| Crystal | Space group | Theory | Elastic constant C44 [GPa] | Poisson's ratio (Hill average) | Vickers hardness (empirical estimate) [GPa] | Longitudinal speed of sound in a polycrystal [km/s] | Transverse speed of sound in a polycrystal [km/s] | Elastic Debye temperature [K] |
|---|---|---|---|---|---|---|---|---|
| ordered In0.6Ga0.2Al0.2Sb | R3m, no. 160 | PET-OMAD-S (machine-learned potential) | 20.91 | 0.281 | 3.580 | 3.796 | 2.094 | 218.3 |